First-principles data

rhombohedral Li$_2$NbO$_6$Ta (R$\bar{3}$) (uniaxial strain ε = +1% along [11$\bar{2}$0]) was studied in MACE-MPA-0 (machine-learned potential), where its energy difference ΔE with respect to the unstrained lattice equals 0.748 meV/atom and its axial stress under uniaxial loading (tensile positive) equals 2.184 GPa.
Within PBE+D3(BJ), trigonal Te (P3121) (+1.5% biaxial strain in the (10-10) plane) is found to have an energy difference ΔE with respect to the unstrained lattice of 2.955 meV/atom and an average in-plane normal stress (+ tensile, − compressive) of 1.009 GPa.